Simulation summary

| compound | symmetry | system | method | result |
|---|---|---|---|---|
| rhombohedral RbYS2 | R-3m | p-type transport | HSE06 with spin–orbit coupling | Seebeck coefficient (1e+18 cm⁻³ doping, 600 K) 643 uV/K; Seebeck coefficient (1e+19 cm⁻³ doping, 600 K) 446 uV/K; Seebeck coefficient (1e+20 cm⁻³ doping, 600 K) 257 uV/K; Seebeck coefficient (1e+21 cm⁻³ doping, 600 K) 104 uV/K |
| rhombohedral Li5NCl2 | R-3m | - | r2SCAN | heat of formation -1.27 eV atom⁻¹ |